First-principles data

formula, space group, theory, Frohlich mass (hole) [m_e], Frohlich mass (electron) [m_e]
alpha-AlF3, R-3c, r2SCAN, 5.5, 0.55